DFT results

Formula	Symmetry	Theory	Remark	Energy relative to the composition-weighted average of Ba₄O₃ and Sr₄O₃ in their P4̄3m forms [meV atom⁻¹]
rhombohedral Ba₃SrO₃	R3m	HSE06	doubtful: it includes the strain energy of another functional's geometry	7.462
orthorhombic Ba₂Sr₂O₃	Cmm2	SCAN	doubtful: it includes the strain energy of another functional's geometry	10.83
BaSr3O3	R3m	HSE06	doubtful: it includes the strain energy of another functional's geometry	8.507